- BiScO3 (P4mm): DFT-HSE06 calculated minimum vertical band gap 3.526 eV
- ordered Mg0.8Zn0.2S (#12): MACE-MPA-0 (machine-learned potential) volume 17.5 A^3/atom
- copper gallium oxide (CuGaO2) (#99): PBE+D3(BJ) wavenumber of the lowest-lying optical phonon at the Brillouin zone centre (negative if imaginary) 88.52 cm-1
- LaLuAl2O6 (#155): DFT-r2SCAN (remark: doubtful) directionally averaged hole effective mass (harmonic mean) 0.975 mₑ
- Ru7Rh3 (#187): SevenNet-0 (machine-learned potential) formation energy 0.05 eV per atom
- CdZn3O4 (P-43m): MACE-MPA-0 (machine-learned potential) formation energy -1.44 eV per atom
- SnSTe (#187): PBE+D3(BJ) volume 25.2 A^3/atom
- LaCuPb (P63/mmc): DFT-PBE (remark: doubtful) density of states within about 0.2 eV of the Fermi energy 0.303 states/eV per atom
- InAl2BAs4 (P3m1): PET-OMat-S (machine-learned potential) formation energy -0.09 eV per atom
- InAlO3 (#221): SevenNet-0 (machine-learned potential) bulk modulus B 188 GPa
- Pt2Ga3 (#164): PW91 density of states within about 0.2 eV of the Fermi energy 0.229 states/eV per atom
- Ba3SrH6N2Se12 (#174), at 4 GPa: DFT-PBE calculated energy band gap 0.00 eV